Simulation summary

Rb2SnGeSbBi (Cm)
functional: rev-vdW-DF2
remark: doubtful: it includes the strain energy of another functional's geometry
ΔE_mix vs. P3m1 Rb2Sn2SbBi and P3m1 Rb2Ge2SbBi: 6.367 meV per atom